First-principles data

Crystal & Method & Remark & Adsorption energy from the free atom (negative if bound) [eV] \\
\hline
isolated Ru adatom on one pseudomorphic Ru layer grown on Mo(110) & r2SCAN+rVV10 & this method missed its lab check on metal adatoms; probably depends on the cell's size; the added element's arrangement is assumed & -5.509 \\
a single Cu adatom on Cu(100) with a quarter monolayer of Cl & r2SCAN+rVV10 & this method missed its lab check on metal adatoms; the added element's arrangement is assumed & -3.355 \\
single Cr atom adsorbed on monolayer MoS$_2$ & r2SCAN+rVV10 & this method missed its lab check on metal adatoms & -1.370 \\
a single Cu adatom on Ta(110) under 1.5% of biaxial tension & r2SCAN+rVV10 & this method missed its lab check on metal adatoms & -4.096 \\